DFT results

formula & symmetry & case & functional & remark & result & measured \\
\hline
Ti$_3$NbSi$_4$ & Pmmm & - & DFT (PBE) & - & a 3.589 Å; b 4.387 Å; c 7.593 Å; ρ 4.845 g/cm³; average nearest-neighbour interatomic distance 2.604 Å & - \\
SnCSi$_2$S$_8$ & P3m1 & - & PBE+D3(BJ) & - & calculated E$_{gap}$ 0.00 eV & - \\
ordered ScGa$_{0.5}$Al$_{0.5}$O$_3$ & P-6m2 & under uniaxial strain of +1.2% in the [11-20] direction & DFT (PBEsol) & - & strain-induced change in total energy 0.938 meV/atom; tension-positive uniaxial stress 2.510 GPa & - \\
MgHgS2 & R3m & -1.5% biaxial strain in the (0001) plane & vdW-DF-cx & - & calculated E$_{gap}$ 0.88 eV & - \\
Si2N2O & Cmc21 & -2.4% biaxial strain in the (001) plane & r2SCAN meta-GGA & - & calculated min. direct gap 6.032 eV & - \\
thulium dysprosium manganese silicide TmDy₂Mn₂Si₃ & Cmcm & - & DFT (PBE) & - & average volume per atom 19.0 Å^3/atom & - \\
YIn$_2$Sc$_2$N$_5$ & R3m & - & PET-OMat-S (machine-learned potential) & - & single-crystal elastic constant C44 91.70 GPa; Hill-averaged Poisson ratio 0.244; longitudinal wave velocity of the polycrystalline aggregate 7.037 km s⁻¹; transverse elastic wave velocity in the polycrystal 4.096 km s⁻¹; Debye temperature from elastic constants 579.1 K & - \\
Nb2CN & Pmmn & -2% uniaxial strain along [001] & PET-OMat-S (machine-learned potential) & - & average volume per atom 11.2 Å^3/atom & - \\
zinc-blende CdTe & F-43m & - & DFT (PBE) & - & enthalpy of formation -0.46 eV per atom & formation enthalpy -0.52 eV/atom (300 K) \\
NbZrSr$_2$O$_6$ & P4/mmm & under 4 GPa & DFT (PBE) & - & average volume per atom 13.7 Å^3/atom & - \\
CdBa$_2$GeO$_5$ & Pmm2 & under 6 GPa & DFT (PBE) & - & density of states N(E) averaged over approximately E$_F$ ± 0.2 eV 0.157 states/eV per atom & - \\
SnCuAg$_2$ & Pmm2 & - & MACE-MPA-0 (machine-learned potential) & - & enthalpy of formation 0.05 eV per atom & - \\
NbSn$_2$ScO$_6$ & Amm2 & - & DFT (PBE) & without LO-TO splitting & top zone-centre optical mode 721 cm^-1 & - \\
Au$_2$Sb & P4/nmm & at the lattice parameters of Zn$_2$Sb & DFT (PBEsol) & - & average nearest-neighbour interatomic distance 2.734 Å; avg. 1NN shell distance (Au site) 2.867 Å & - \\
Sc$_2$GaLaO$_6$ & R3 & at the lattice parameters of LaGaAl$_2$O$_6$ & DFT (PBE) & - & bulk elastic modulus 264 GPa & - \\
Nb$_2$TaC$_3$ & Immm & - & PET-OMat-S (machine-learned potential) & - & average volume per atom 11.4 Å^3/atom & - \\